{"compound": "ZrI3", "space_group": "Pmmn", "method": "r²SCAN+rVV10", "crystallographic density D_x [g/cm3]": 5.11, "formation energy ΔE_cp relative to the most competing phases [meV per atom]": -57, "cohesive energy (E_coh) [eV atom⁻¹]": 3.70, "measured": "ZrI3 (phase not stated): density 5.18 g/cm³"}